Calculations on the C-Lu pair (C_O–Lu_Hf) in monoclinic hafnium oxide (P2_1/c) (charge +2, spin 1/2, on the O site with 3 Hf at a mean 2.08 Å, about C1 symmetry, nucleus: Hf with 6 O at 2.06 to 2.22 Å and 1 C at 2.30 Å, 2.3 Å from the atom with the most spin) with r2SCAN on HSE06 geometries (remark: the isotropic part lacks core polarization) yield an isotropic ¹⁷⁷Hf hyperfine coupling a of 36.4 MHz and an axial ¹⁷⁷Hf hyperfine coupling b (A∥ = a + 2b) of 11.2 MHz.